Simulation summary

Formula & Symmetry & Functional & R(450 nm) [%] & R(550 nm) [%] & R(633 nm) [%] & R(650 nm) [%] \\
\hline
Ca2MgIn2 & P4/mbm & r2SCAN & 44 & 56 & 67 & 69 \\
Y2Ag2Sn3 & Cmcm & r2SCAN & 55 & 52 & 53 & 53 \\
TiFe4Al & F-43m & r2SCAN & 57 & 58 & 59 & 59 \\
Sc2Rh5CuSi2 & P4/mbm & r2SCAN & 47 & 57 & 61 & 61 \\
TaNbSe3 & P21/m & r2SCAN & 38 & 38 & 37 & 37 \\
Ba2Pd17 & R-3m & r2SCAN & 51 & 57 & 61 & 62 \\
La8AgZn2 & C2/m & r2SCAN & 65 & 70 & 68 & 68 \\
CaScPt2Zn & I-4m2 & r2SCAN & 41 & 40 & 41 & 44 \\
La2Cu4SnGe3 & P-4m2 & r2SCAN & 49 & 51 & 52 & 52 \\
HfPd5Sn & P4/mmm & r2SCAN & 60 & 62 & 63 & 63 \\
LaIrPH & P4/nmm & r2SCAN & 42 & 46 & 46 & 46 \\
BaMnC & P4/nmm & r²SCAN+rVV10 & 30 & 40 & 44 & 45 \\